First-principles data

## a-InGaZnO4 model prepared by cooling at 270 K/ps, In atom (with a share of the trapped electrons; neighbours O at 2.10, 2.19 and 2.23 Å; nearest metal Zn at 2.65 Å; 2.6 Å from the defect) at interstitial H (charge -1; as a hydroxyl; nearest metals Ga at 2.4 Å, In at 2.6 Å, In at 2.6 Å, Zn at 3.0 Å and Ga at 3.2 Å)
r2SCAN ΔSCF results
remark: not checked against measurements; a learned potential made the glass; it may ionize in a larger cell; metals trap two of the electrons, and in HSE06 such forms are almost never as stable as charge +1; includes a lasting rearrangement of the glass; without the cell's charged background, about 0.2 eV higher per unit of positive charge
In 3d binding energy relative to the average for indium in the defect-free film: -0.74 eV